Computed values

Formula  System  Functional  Remark  Bader charge on the reacting Ti atom in the transition state [e]  Bader charge on the reacting Br atom in the transition state [e]
SiO2(101) (α-cristobalite, 4.9 single silanols/nm²)  reaction O-TiBr3* + H2O → O-TiBr2(OH)* + HBr (co-reactant's ligand exchange; following O-H* + TiBr4 → O-TiBr3* + HBr; the grafted Ti is bonded to one O of the surface), 1.63 nm² supercell  r²SCAN+rVV10  charges from the smooth valence density  2.09  -0.58